We ran r2SCAN on a LaYGa₂Al₂(112̄0) slab [P3̄m1, No. 164] (8.6 Å slab) and found that its specific surface energy is 1.31 J m⁻².
When Ag5In3 [Cmmm] is calculated with r2SCAN, the lattice parameter a is 8.291 Å, the cell length b is 8.578 Å and the c is 4.332 Å.
When a PtPd₂Au(112̄0) slab [C2/m, No. 12] (6.9 Å slab) is calculated with HSE06, the electronic density of states near the Fermi level (within about 0.2 eV) is 0.621 states/eV per atom.
When Rh on the Ir site (RhIr) in SrIr₂O₆ [P3̄1m, No. 162] (sublattice concentration 1/6) is calculated with LDA, the electronic density of states near the Fermi level (within about 0.4 eV) is 0.732 states/eV per atom, the spin polarization around the Fermi energy is 2.65 %, the net spin magnetization integrated over the cell is 3.972 Bohr magnetons and the max. atomic spin moment ms is 0.508 Bohr magnetons.
When a BaMg₂AuAg(100) slab [I4mm, No. 107] (4.5 Å slab) is calculated with r2SCAN, the vacuum work function is 2.86 eV.
We ran r2SCAN on a BaCaLa(100) slab [P4/nmm, No. 129] (3.9 Å slab) (remark: doubtful: a label or description may not fit the structure that was computed) and found that its film thickness measured between the outermost atomic centers is 4.925 Å.
When the (110) surface of bismuth dioxide (BiO₂) [C2/c, No. 15] (5.9 Å slab) is calculated with r2SCAN, the average distance from each atom to its closest neighbor is 2.108 Å, the film thickness measured between the outermost atomic centers is 5.292 Å and the minimum interatomic distance is 2.063 Å.
When an YScCTe(112̄0) slab [P6₃mc, No. 186] (9.2 Å slab) is calculated with GAM, the electron affinity is 3.93 eV.
We ran TASK on the neutral H interstitial (Hᵢ) in MgCdZnSe₃ [P6₃mc, No. 186] (36-atom host supercell) and found that its calculated largest spacing between adjacent energy levels near the Fermi level is 2.250 eV and its calculated electronic gap between occupied and empty levels is 0.000 eV.
When Zr₃Ti₃NbN₇ [Cm, No. 8] is calculated with HSE06, the electronic density of states near the Fermi level (within about 0.4 eV) is 0.304 states/eV per atom.
We ran HSE06 on a MgSc₂MnO₆(112̄0) slab [R3̄, No. 148] (7.9 Å slab) and found that its average distance from each atom to its closest neighbor is 1.921 Å, its film thickness measured between the outermost atomic centers is 6.898 Å and its minimum interatomic distance is 1.774 Å.
When Sn on the Al site (SnAl) in Nb₂Cr₃Al [R3̄m, No. 166] (sublattice concentration 1/4) is calculated with LDA, the electronic density of states near the Fermi level (within about 0.4 eV) is 0.698 states/eV per atom.